First-principles data

With r2SCAN ΔSCF on r2SCAN+rVV10 geometries, we obtain for a surface Ti atom (bonded to 5 O, and to Cl of the adsorbate; 1.5 Å below the adsorbate-free surface's top heavy atom) beside the adsorbed product of the step O-H* + TiCl4 → O-TiCl3* + HCl on hydroxylated anatase TiO2(001), with 4.7 terminal OH per nm² (coverage 0.78 per nm²) (remark: its lab check passed, but had no case like this; the real surface's full reconstruction is left out; the product may have lower forms; less sure for a transition metal in a compound) a Ti 2p3/2 initial-state shift vs. the substrate line of 0.04 eV.